Within r²SCAN+U+rVV10, Ti8O13 (P-1) is found to have a calculated lowest direct bandgap of 0.66 eV.